Computed values

| formula | system | theory | remark | result |
|---|---|---|---|---|
| V_O near the HfO$_2$/GaAs(001) interface (Ga-terminated GaAs) | 4.4 Å into the amorphous HfO2 from interface 2, the lower cation-terminated (001) face of GaAs against HfO2, at a site bonded to 3 Hf | HSE06 | one site in one model; one charge is only metastable; a lower structure may be missing; this method missed its lab check | transition level above valence band of GaAs (+2/+1) 1.58 eV; transition level below conduction band of GaAs (+2/+1) -0.33 eV; transition level above valence band of amorphous HfO2 (+2/+1) 3.75 eV; transition level below conduction band of amorphous HfO2 (+2/+1) 1.81 eV |
| As vacancy decorated with 2 H near the interface of Al$_2$O$_3$ on an As-terminated GaAs(001) substrate | 0.7 Å below the upper Al$_2$O$_3$/As-terminated GaAs(001) interface (interface 1), in the GaAs | r2SCAN | one site in one model; one charge is only metastable; the same calculation in HSE06 missed its lab check | transition level above valence band of GaAs (0/-1) -0.21 eV |